First-principles data

We ran r2SCAN+rVV10 on ZnGeAsP (I2_12_12_1, orthorhombic) and found that its ΔE_f is -0.24 eV/atom.